{"formula": "substrate-free Hf₀.₅Zr₀.₅O₂ film 6 cation layers thick, cut parallel to the (001) plane of the antipolar Pbca crystal", "case": "indexed on a 10.0 × 5.2 × 5.1 Å cell, Hf and Zr in alternate planes, bare, doped with 1 Ti for Hf per 53 Å² cell, dopants in the outermost cation layer", "xc": "one-shot HSE06 on r²SCAN+rVV10 orbitals and geometries", "remark": "not checked against measurements; the k-mesh can miss a band edge", "depth of the valence band maximum below the vacuum level of the face near the dopants [eV]": 7.93, "E_vac − E_VBM at the far surface [eV]": 7.84, "dopant-side electron affinity [eV]": 2.87, "electron affinity (EA) at the face farther from the dopants [eV]": 2.77, "calculated VBM–CBM gap (counting any surface states) [eV]": 5.07}
{"formula": "amorphous oxide of In and Zn in the atomic ratio 1:1", "case": "O atom (bonded to 2 In and 1 Zn at 1.87 to 2.28 Å), defect-free quenched configuration #6", "xc": "r²SCAN with semicore states", "remark": "such values missed their lab check; a learned potential made the glass", "¹⁷O quadrupolar coupling constant C_Q [MHz]": 4.28}
{"formula": "adsorbate-free Mo(110)", "case": "N atom (bonded to 2 C and Hf; one of 2 alike) of intact adsorbed HfCp(NMe2)3, coverage 0.89 × 10¹⁴ cm⁻²", "xc": "RPBE ΔSCF on r²SCAN+rVV10 geometries", "remark": "not checked against measurements; partly dissociated, with a bond stretched by over 18%", "core-level N 1s binding-energy shift (relative to N bonded to 2 C and Hf in gaseous HfCp(NMe2)3, a mean over 3 such atoms, after adding the adsorbate-free surface's work function) [eV]": -0.46}
{"formula": "ordered GeSe₀.₂₅S₀.₇₅", "sg": "P1̄", "case": "N substitutional on S (N_S), alloy with ordered site occupancy, 2i crystallographic site with 3 adjacent germanium atoms, 2.44 Å away on average", "xc": "HSE06", "remark": "may be too deep; a lower state may be missing; not checked against measurements", "spectral width of the emission at room temperature (e⁻ capture, initial q = 0) [eV]": 0.36}